| Formula | Space group | System | Method | Remark | Calculated bandgap [eV] |
|---|---|---|---|---|---|
| Ca2LuSbO6 | R-3 | - | HSE06 | - | 5.61 |
| Fe6Co (0001) | R-3m, no. 166 | 11.3 Å thick | HISS | - | 0.00 |
| TiNbVIr (110) | F-43m, no. 216 | 10.9 Å thick | LDA | - | 0.00 |
| NbRu3Ge2 (101) | P4/mmm, no. 123 | 11.4 Å thick | vdW-DF-cx | - | 0.00 |
| ZrVSb (100) | I4/mmm, no. 139 | 8.0 Å thick | HSE06 | - | 0.00 |
| FeF2 | C2/m | - | HSE06 | not the ground state; doubtful | 2.72 |
| WIr2Al (110) | P4/mmm, no. 123 | 10.0 Å thick | HSE12s+SOC | - | 0.00 |
| Zr8OsRu | P-1 | - | HSE06 | - | 0.00 |
| HfSn4S9Se | Cm, no. 8 | - | r2SCAN+D3(BJ) | - | 0.94 |
| Ru3Ir | Pmmn | - | LDA | - | 0.00 |
| CdHg2Zn2Te5 (100) | C2, no. 5 | 10.0 Å thick | AM05 | - | 1.25 |
| PdZnIn4 (101) | P4/mmm, no. 123 | 14.8 Å thick | HSE06 | - | 0.00 |
| PtPd2Tl | P4/mmm | - | r²SCAN | - | 0.00 |
| Cd3Zn2S3Te2 | Cm, no. 8 | - | HISS | - | 1.85 |
| Ti2V2W3 | R-3m | (10-11) surface, 11.2 Å film | HSE06 | - | 0.00 |
| InAl4P4Sb | Imm2, no. 44 | - | evGW0@PBEsol | - | 0.66 |
| La3In2Ga2 | C2/m | (010) surface, 8.3 Å film | HSE12 | - | 0.00 |
| ZrPd2Cu | Pmmn | (100) surface, 4.6 Å film | HSE06 | - | 0.00 |
| Cd2AgInS4 | Cm | - | HSEsol | - | 1.13 |
| Ti4Fe3RuAl8 | P-43m, no. 215 | - | HSE06 | - | 0.75 |
| NbW2Mo (010) | Immm, no. 71 | 6.7 Å thick | HISS | - | 0.00 |
| Ca2Ag | - | slab model of the (10-10) surface, ~7 Å thick, outermost Ca replaced by Mg | HSEsol | - | 0.00 |
| CaIn2Ga2 (100) | I4/mmm, no. 139 | 4.6 Å thick | HISS | - | 0.00 |
| VSnO4 | I41md | (110) surface, 6.9 Å film | HSE06 | doubtful | 0.94 |
| Sc5CoNi4 (110) | P4/mmm, no. 123 | 6.6 Å thick | HSE06 | - | 0.00 |
| MgScPt | P-62m | - | N12 | - | 0.00 |
| BiSbV2O8 | I-4, no. 82 | - | HSE06 | - | 2.80 |
| KPF6 (11-20) | R-3, no. 148 | 11.0 Å thick | r²SCAN | - | 8.52 |
| CaScSe2 | - | slab model of the (100) surface, t_film ≈ 8 Å, surface ∥ parent {110}_cubic | HSE06 | - | 0.00 |
| MnFe3Co | - | slab model of the (010) surface, film thickness ~8 Å, plane indexed on the ordered lattice, Ni replacing the outermost Mn atoms | HISS | - | 0.00 |
| Ta4AlSi (100) | I422, no. 97 | 9.3 Å thick | HSE06 | - | 0.00 |
| Ni7Ge2Si (100) | I4/mmm, no. 139 | 5.4 Å thick | HSE06 | - | 0.00 |